When the (110) surface of Sn (Pa-3) (6.4 Å film) is calculated with DFT (LDA) (remark: doubtful: it includes the strain energy of another functional's geometry), the E_surf is 0.43 J/m^2. Experiment gives Sn (I41/amd) a mean surface energy of 0.69 J/m².